DFT results

We ran r²SCAN on Fe3Ti2Si4 (Cmce) and found that its mean Bader charge (Ti) is 1.40 e, its mean Bader charge (Fe) is -0.53 e and its mean Bader charge (Si) is -0.31 e.

We ran r2SCAN+SOC on TlNbH2Cl8 (P-1) and found that its valence spin splitting is 0.00 meV, its valence spin splitting coefficient α is 0.00 eV Å, its conduction spin splitting is 0.00 meV and its conduction spin splitting coefficient α is 0.00 eV Å.

We ran r²SCAN on Cd2Na2O3 (P21/c) and found that its mean Bader charge (Na) is 0.86 e, its mean Bader charge (Cd) is 1.11 e and its mean Bader charge (O) is -1.31 e.

When Mo2CeSi2C (P4/mmm) is calculated with r²SCAN, the reflectance (450 nm) is 49 %, the reflectance (550 nm) is 50 %, the reflectance (633 nm) is 53 % and the reflectance (650 nm) is 53 %.

When Bi3LaTe6 (P21/m) is calculated with r2SCAN+rVV10 shifted to the HSE06 gap, the refractive index at long wavelengths is 3.95, the electronic permittivity is 15.6, the refractive index at 589 nm is 5.61, the birefringence at long wavelengths is 0.185, the birefringence at 589 nm is 0.560 and the onset of direct absorption at 1 per μm is 1.32 eV.

We ran r²SCAN on Ga2Ca3N4 (C2/c) and found that its elastic constant (C11) is 207 GPa, its elastic constant (C12) is 75.7 GPa, its elastic constant (C13) is 79.9 GPa, its elastic constant (C22) is 223 GPa, its elastic constant (C23) is 69.5 GPa and its elastic constant (C33) is 182 GPa.

We ran r²SCAN on Mg2K3SbO6 (C2/m) and found that its electrons per atom (filled shells, O 2p) is 5.3 and its band centre from the valence band top (filled shells, O 2p) is -1.40 eV.

When CoMo3Zr2 (P63/mmc) is calculated with r²SCAN, the states at the Fermi level is 0.81 per eV per atom.

We ran r2SCAN+rVV10 on FrTlBr2 (R-3m) and found that its hole mass (in the ab plane) is 1.7 m_e and its hole mass (along c) is 2.1 m_e.

When La14InSn (P4/mmm) is calculated with r²SCAN, the log moment slope with log volume is 3.16 and the hydrostatic bulk modulus is 29.4 GPa.

We ran r²SCAN on InPr2Ge2 (P4/mbm) and found that its mean Bader charge (Pr) is 1.39 e, its mean Bader charge (In) is -0.38 e and its mean Bader charge (Ge) is -1.20 e.

We ran r²SCAN on ZnSc2S (Cmcm) and found that its permittivity at 633 nm (ε1) is -6.7 and its permittivity at 633 nm (ε2) is 9.3.

When Ga2Rh3Ba (P6/mmm) is calculated with r²SCAN, the plasma frequency is 5.16 eV, the rms Fermi velocity is 6.97 ×10⁵ m/s, the resistivity times mean free path is 13.9 ×10⁻¹⁶ Ω m², the lowest plasma frequency is 3.40 eV, the highest plasma frequency is 7.54 eV and the resistivity times mean free path along best axis is 7.10 ×10⁻¹⁶ Ω m².

When La4GeTe3 (I4/mmm) is calculated with r2SCAN+rVV10, the states at the Fermi level per eV per atom of its element (La 5d) is 0.62, the states at the Fermi level per eV per atom of its element (La 4f) is 0.12, the states at the Fermi level per eV per atom of its element (Ge 4s) is 0.003, the states at the Fermi level per eV per atom of its element (Ge 4p) is 0.17, the states at the Fermi level per eV per atom of its element (Te 5s) is 0.003 and the states at the Fermi level per eV per atom of its element (Te 5p) is 0.055.

When CeRbSi2O6 (C2/c) is calculated with r2SCAN+U, the distance to the next valence band of its spin is 0.00 eV and the distance to the valence top of the other spin is 2.78 eV.

When ZrKS2F (P21/m) is calculated with r²SCAN, the electron mass (along b) is 0.35 m_e and the electron mass (along c) is 4.9 m_e.

When MnTeF2 (R-3m) is calculated with r2SCAN+U+rVV10, the field gradient Vzz (Mn) is 3.97 ×10²¹ V/m², the field gradient's asymmetry (Mn) is 0.00, the quadrupole coupling size (Mn) is 31.7 MHz, the highest NQR line (Mn) is 9.50 MHz, the field gradient Vzz (Te) is -77.3 ×10²¹ V/m² and the field gradient's asymmetry (Te) is 0.00.

When ZnGaF6 (R-3) is calculated with r²SCAN, the mean Bader basin volume (Zn) is 7.4 Å³, the mean Bader basin volume (Ga) is 6.4 Å³ and the mean Bader basin volume (F) is 13.2 Å³.

We ran r²SCAN on AuPtSb (C2/m) and found that its plasma frequency is 5.80 eV, its rms Fermi velocity is 8.14 ×10⁵ m/s, its resistivity times mean free path is 12.7 ×10⁻¹⁶ Ω m², its lowest plasma frequency is 5.16 eV, its highest plasma frequency is 6.48 eV and its resistivity times mean free path along best axis is 10.5 ×10⁻¹⁶ Ω m².

When UAuGa (P63/mmc) is calculated with r²SCAN, the states at Fermi level with spin-orbit coupling is 0.46 per eV per atom.

When Na3Yb2(BO3)3 (Amm2) is calculated with r²SCAN, the electron mass (along b) is 15 m_e and the electron mass (along c) is 41 m_e.

We ran r²SCAN on Zn3Pt4Sc (I4/mmm) and found that its colour CIELAB (L*) is 80, its colour CIELAB (a*) is -1, its colour CIELAB (b*) is 2 and its colour CIELAB (C*) is 3.

We ran r²SCAN on CuZrY2 (P4/mmm) and found that its theoretical band gap is 0.00 eV.

We ran r²SCAN on Mg3Rh2In (Cmmm) and found that its interband ε2 (3 eV) is 10 and its interband ε2 (5 eV) is 7.2.